First-principles data

Ba2IrCu (R3m), neutral Cu vacancy, 28-atom cell by HSE12 → mean density of states in a window of roughly ±0.4 eV centred on E_F 0.444 states/eV per atom
Sc5Co2Te (Fmmm), Ta substituting for Sc (4-fold site), 1 in 20 by r²SCAN → mean density of states in a window of roughly ±0.4 eV centred on E_F 0.820 states/eV per atom
W2Mn4GeSi (P4/mmm) by r2SCAN+rVV10 → mean density of states in a window of roughly ±0.4 eV centred on E_F 0.392 states/eV per atom
Sc2AgGa (Fm-3m) by HSE06 → mean density of states in a window of roughly ±0.4 eV centred on E_F 0.479 states/eV per atom
Sc3AlO (Pm-3m) by sX-LDA → mean density of states in a window of roughly ±0.4 eV centred on E_F 0.619 states/eV per atom
NiSi2 (Fm-3m), Mo on the Ni site (MoNi), 1 in 16 by PBEsol (remark: doubtful) → mean density of states in a window of roughly ±0.4 eV centred on E_F 0.312 states/eV per atom
Ti8C5 (R-3m) by BEEF-vdW → mean density of states in a window of roughly ±0.4 eV centred on E_F 0.525 states/eV per atom
Ti5B6 (Cmmm), Mo on the Ti site (MoTi) (site 3 of 3), 1 in 20 by r²SCAN (remark: doubtful: the average over energy may be far from the value at the Fermi level itself, and can even change the other way) → mean density of states in a window of roughly ±0.4 eV centred on E_F 0.397 states/eV per atom